| Crystal | Symmetry | Theory | Distance to the next valence band [eV] |
|---|---|---|---|
| AgReO4 | I41/a | r²SCAN | 0.00 |
| La₂Se₂S | Cmc2₁ | r2SCAN+rVV10 | 0.36 |
| CsBaLaCl₆ | P3̄1c | r2SCAN+rVV10 | 0.00 |
| C₁₀H₉NO₅S | P1̄ | r2SCAN+rVV10 | 0.00 |
| CsSbO2 | C2/c | r²SCAN | 0.97 |
| SrNiF₆ | R3̄ | r2SCAN+U | 0.00 |
| Cs₂ZrCl₈ | C2/m | r2SCAN+rVV10 | 0.02 |
| C13H11BrO2S | P-1 | r2SCAN+rVV10 | 0.15 |
| Sr₃P₂O₂S₆ | P3̄m1 | r²SCAN | 0.30 |
| TlBa₂YO₅ | Cmc2₁ | r²SCAN | 0.00 |
| HgZn(AsO4)(OH) | Pnma | r²SCAN | 0.00 |
| BaSrDyNbO₆ | P1̄ | r²SCAN | 0.00 |